{"formula": "bare Si0.5Ge0.5(100), with buckled dimers (p(2×2))", "case": "one impact of a neutral 25 eV Ar atom, incident along the normal, aimed at a point 0.1 Å from the highest Si atom, on a line that passes 0.10 Å from Si 0.9 Å below the top and 1.97 Å from Ge 3.1 Å below the top, slab at 0 K", "xc": "PBEsol on r2SCAN geometries", "remark": "not checked against measurements; not converged with the k-mesh; one trajectory, not a mean", "energy of the relaxed post-impact slab and all outgoing species at rest, relative to the initial slab plus the isolated projectile [eV]": 5.07}
{"formula": "bare Cu(110)", "case": "one impact of a neutral 25 eV Ar atom, incident along the normal, on a line that passes 1.25 Å from Cu at the top and 1.01 Å from Cu 1.1 Å below the top, slab at 0 K", "xc": "PBEsol on r2SCAN geometries", "remark": "not checked against measurements; one trajectory, not a mean", "energy of the relaxed post-impact slab and all outgoing species at rest, relative to the initial slab plus the isolated projectile [eV]": 0.95}
{"formula": "amorphous SiO2 surface with a free OH density of 1.4 nm⁻²", "case": "one impact of a neutral 50 eV Ar atom, at 30° polar incidence onto a 0 K slab, trajectory passing 1.65 Å from O 0.6 Å below the top and 1.90 Å from Si 1.2 Å below the top", "xc": "PBEsol on r2SCAN geometries", "remark": "not checked against measurements; one trajectory, not a mean; a learned potential made the glass", "energy of the relaxed post-impact slab and all outgoing species at rest, relative to the initial slab plus the isolated projectile [eV]": 4.58}
{"formula": "Si(111), with one H on each top Si atom, after 5.2 exchanges per nm² of H for F", "case": "one impact of a neutral 25 eV Ar atom, incident along the normal, on a line that passes 1.28 Å from F 1.6 Å above the top and 1.25 Å from Si 0.1 Å below the top, slab at 0 K", "xc": "r2SCAN+rVV10 on r2SCAN geometries", "remark": "not checked against measurements; an atom ended towards the impact's periodic image; one trajectory, not a mean", "net energy change after the Ar impact: relaxed slab with the Ar plus whatever left it at rest, minus pristine slab plus free Ar [eV]": 8.68}
{"formula": "pristine W(100)", "case": "one impact of a neutral 25 eV He atom, impacting along the normal, in-plane distances 0.93 Å from the uppermost W and 1.44 Å from an W 1.5 Å below the top, at 0 K", "xc": "r2SCAN meta-GGA", "remark": "not checked against measurements; one trajectory, not a mean", "net energy change after the He impact: relaxed slab with the He plus whatever left it at rest, minus pristine slab plus free He [eV]": 6.24}
{"formula": "bare Ru(0001)", "case": "one impact of a neutral 35 eV Ar atom, incident along the normal, aimed at a point 0.1 Å from the highest Ru atom, on a line that passes 0.10 Å from Ru at the top and 1.48 Å from Ru 2.0 Å below the top, slab at 0 K", "xc": "r2SCAN meta-GGA", "remark": "not checked against measurements; not converged with the k-mesh; one trajectory, not a mean", "energy of the relaxed post-impact slab and all outgoing species at rest, relative to the initial slab plus the isolated projectile [eV]": 2.83}
{"formula": "GaN(0001) with three Cl for every four top Ga atoms", "case": "one impact of a neutral 15 eV Ar atom, normal incidence at 0 K, aimed 0.1 Å off the highest Ga, the path missing an Cl 1.8 Å above the top by 1.78 Å and a second Cl 1.8 Å above the top by 1.85 Å", "xc": "r2SCAN+rVV10 on r2SCAN geometries", "remark": "not checked against measurements; one trajectory, not a mean; too near zero to tell its sign", "energy of the relaxed post-impact slab and all outgoing species at rest, relative to the initial slab plus the isolated projectile [eV]": 0.01}
{"formula": "fluorinated monoclinic HfO2(-111) surface with 18.3 F atoms per nm²", "case": "one impact of a neutral 25 eV Xe atom, θ = 0°, impact point 0.1 Å from the uppermost Hf atom, impact parameter 0.54 Å to an F at +1.8 Å and 0.10 Å to an Hf at 0 Å relative to the top, Ts = 0 K", "xc": "r2SCAN meta-GGA", "remark": "not checked against measurements; one trajectory, not a mean", "energy of the relaxed post-impact slab and all outgoing species at rest, relative to the initial slab plus the isolated projectile [eV]": 1.32}